According to r2SCAN, an extra Ar atom in amorphous Ta4N5 (in one cell, at the highest saddle of the easiest endless path, with nearby atoms Ta 2.41, N 2.42, N 2.46, N 2.46, Ta 2.47, N 2.49, N 2.60, N 2.65, Ta 2.79, Ta 2.85, Ta 2.88, Ta 3.06 Å away, without zero-point energy) (remark: not checked against measurements; a cell of the glass isn't fully settled; the settled glass's own saddles weren't calculated, which makes the barrier unsure; a most stable site has a host atom moved to another place, and a lower one may have been missed; for H in metallic glasses such barriers are mostly above the measured ones; a learned potential made the glass) has an activation energy of diffusion of 6.07 eV.
According to PBEsol on rescaled r2SCAN geometries, an excess chlorine atom in a-Ta50Si20N30 (in one cell, at the highest saddle of the easiest endless path, with nearby atoms Si 2.26, Ta 2.39, Ta 2.45, Si 2.46, Ta 2.47, Ta 2.65 Å away, without zero-point energy) (remark: not checked against measurements; a site's energy may be too low, if the glass itself settled; a most stable site has a host atom moved to another place, and a lower one may have been missed; a lower path may have been missed; for H in metallic glasses such barriers are mostly above the measured ones; a learned potential made the glass) has an activation energy of diffusion of 4.62 eV.
At the RPBE on rescaled r2SCAN geometries level, an excess chlorine atom in a-Mo2C (ensemble average over cells, no zero-point contribution) (remark: not checked against measurements; a site's energy may be too low, if the glass itself settled; a most stable site has a host atom moved to another place, and a lower one may have been missed; an unconverged hop may be higher; the glass itself settled at a site, which makes this unsure; for H in metallic glasses such barriers are mostly above the measured ones; a learned potential made the glass) shows an activation energy of diffusion of 3.20 eV.
At the RPBE on rescaled r2SCAN geometries level, an excess chlorine atom in a-W64B20N16 (in one cell, at the highest saddle of the easiest endless path, with nearby atoms W 2.22, W 2.27, W 2.28, W 2.42, W 2.62 Å away, without zero-point energy) (remark: not checked against measurements; a most stable site has a host atom moved to another place, and a lower one may have been missed; for H in metallic glasses such barriers are mostly above the measured ones; a learned potential made the glass) shows an activation energy of diffusion of 3.85 eV.
According to PBEsol on rescaled r2SCAN geometries, an excess fluorine atom in a-W64B20N16 (one cell, maximum saddle on the easiest long-range path, surrounding W at 2.02, 2.07, 2.31, 2.41 Å, zero-point energy excluded) (remark: not checked against measurements; a cell of the glass isn't fully settled; the settled glass's own saddles weren't calculated, which makes the barrier unsure; a most stable site has a host atom moved to another place, and a lower one may have been missed; an unconverged hop may be higher; for H in metallic glasses such barriers are mostly above the measured ones; a learned potential made the glass) has an activation energy of diffusion of 2.78 eV.
According to RPBE on rescaled r2SCAN geometries, an extra F atom in amorphous Hf41Si11N48 (mean over cells, without zero-point energy) (remark: not checked against measurements; a most stable site has a host atom moved to another place, and a lower one may have been missed; for H in metallic glasses such barriers are mostly above the measured ones; a learned potential made the glass) has an activation energy of diffusion of 2.56 eV.
At the PBEsol on rescaled r2SCAN geometries level, an extra O atom in amorphous Ru80P20 (mean over cells, without zero-point energy) (remark: not checked against measurements; a most stable site has a host atom moved to another place, and a lower one may have been missed; for H in metallic glasses such barriers are mostly above the measured ones; a learned potential made the glass) shows an activation energy of diffusion of 1.44 eV.
At the PBEsol on rescaled r2SCAN geometries level, an excess chlorine atom in a-Ta50C25N25 (in one cell, at the highest saddle of the easiest endless path, with nearby atoms Ta 2.29, Ta 2.32, C 2.40, Ta 2.41, C 2.54, C 2.59, N 2.59, C 2.62 Å away, without zero-point energy) (remark: not checked against measurements; a site's energy may be too low, if the glass itself settled; a most stable site has a host atom moved to another place, and a lower one may have been missed; for H in metallic glasses such barriers are mostly above the measured ones; a learned potential made the glass) shows an activation energy of diffusion of 4.40 eV.
At the r2SCAN level, an excess sulfur atom in a-Ti42Si8N50 (in one cell, at the highest saddle of the easiest endless path, with nearby atoms Ti 2.36, Ti 2.54, N 2.55, Ti 2.56, N 2.64, Ti 2.67, Ti 2.74, Ti 2.98 Å away, without zero-point energy) (remark: not checked against measurements; the glass itself settled at a site, which makes this unsure; a most stable site has a host atom moved to another place, and a lower one may have been missed; for H in metallic glasses such barriers are mostly above the measured ones; a learned potential made the glass) shows an activation energy of diffusion of 4.90 eV.
According to r2SCAN, an excess nitrogen atom in a-Ta75Si25 (ensemble average over cells, no zero-point contribution) (remark: not checked against measurements; the glass itself settled at a site, which makes this unsure; a most stable site has a host atom moved to another place, and a lower one may have been missed; for H in metallic glasses such barriers are mostly above the measured ones; a learned potential made the glass) has an activation energy of diffusion of 2.56 eV.